DFT results

Formula  Case  Method  Remark  Result
bare amorphous InGaZnO4 substrate  Si atom (bonded to N and 3 C; one of 2 alike) of intact adsorbed SiMe3(NHSiMe3), adsorbed at an areal density of 0.86/nm²  r²SCAN on r²SCAN+rVV10 geometries  one small patch, and a learned potential made the glass; a bond of the surface opens  ground-state Bader charge of Si 2.83 e; Bader charge of Si with the core hole (hole charge included) 1.99 e; number of electrons gained by the adsorbate on core-hole formation from Bader analysis, which overestimates the charge transfer 0.14; initial-state Si 2p3/2 CLS range over like atoms (max − min) 0.17 eV
amorphous ternary oxide containing indium and gallium in a mole ratio of 2 to 1  Ga atom (neighbours O at 1.87, 1.88, 1.90 and 1.91 Å; nearest metal In at 3.14 Å; 4.4 Å from the defect) at an O vacancy (charge +1; the missing O was bonded to 4 In; nearest metals In at 2.1 Å, In at 2.2 Å, In at 2.3 Å, In at 2.7 Å and Ga at 3.6 Å)  DFT-r2SCAN  not checked against measurements; a learned potential made the glass; this method's Ga and In couplings were 30 to 70% too small in two measured radicals; the isotropic part lacks core polarization; this form is never the stable one in HSE06  isotropic ⁶⁹Ga hyperfine interaction A_iso 61.6 MHz; gallium-69 principal hyperfine value of least magnitude 59.0 MHz; principal ⁶⁹Ga HFCC (middle in magnitude) 59.5 MHz; largest-magnitude ⁶⁹Ga A-tensor principal component 66.2 MHz